First-principles data

## ferroelectric orthorhombic hafnium oxide, (C<sub>O</sub> + Si<sub>Hf</sub>) complex, charge -1, spin 1/2, on the O site with 4 Hf at a mean 2.18 Å, about C1 symmetry, nucleus: Hf with 6 O at 2.05 to 2.29 Å and 1 C at 2.42 Å, 2.42 Å from the atom with the most spin
r²SCAN on HSE06 geometries results
remark: this charge is never the stable one; the electron may be partly the host's own; the isotropic part lacks core polarization
¹⁷⁷Hf isotropic hyperfine parameter a<sub>iso</sub>: -17.3 MHz
axial part (A∥ − A<sub>iso</sub>)/2 of the ¹⁷⁷Hf hyperfine tensor: 0.83 MHz